Calculated properties

Task: estimate the strained cells' stresses (r²SCAN) result for wurtzite-stannite Cu2ZnGeS4 [Pmn21].
Answer: longitudinal modulus used as AMSET input 121 GPa

Task: estimate the strained cells' stresses (r²SCAN+rVV10) result for Ba3NbAs3O [Pnma].
Answer: longitudinal modulus used as AMSET input 64 GPa

Q: What does strained cells' stresses (r²SCAN) give for CaGa2N2 [R-3m]?
A: The longitudinal modulus used as AMSET input is 268 GPa.

Q: What does strained cells' stresses (r²SCAN) give for potassium molybdate [C2/m]?
A: The longitudinal modulus used as AMSET input is 47 GPa.

Task: estimate the strained cells' stresses (r²SCAN+rVV10) result for L-Mg2NF.
Answer: longitudinal modulus used as AMSET input 225 GPa

Q: What does strained cells' stresses (r²SCAN+rVV10) give for PbLa2Te4 [I-42d]?
A: The longitudinal modulus used as AMSET input is 81 GPa.

Task: estimate the strained cells' stresses (r²SCAN) result for ZrSnSe4 [P-3m1] (temperature: 900, bands: hse06, carriers: electrons, doping: 19).
Answer: longitudinal modulus used as AMSET input 45 GPa

Task: estimate the strained cells' stresses (r²SCAN+rVV10) result for CuBe2GaTe4 [I-4] (temperature: 300, bands: hse06, carriers: holes, doping: 19).
Answer: longitudinal modulus used as AMSET input 106 GPa